According to r2SCAN+D4, Au4SeS (P-43m) has a volume per atom of 26.1 Å³ per atom.

According to r²SCAN, Pt2CaNaAs2 (Pmc2_1) has a net magnetic moment μ of 0.00 μB per atom.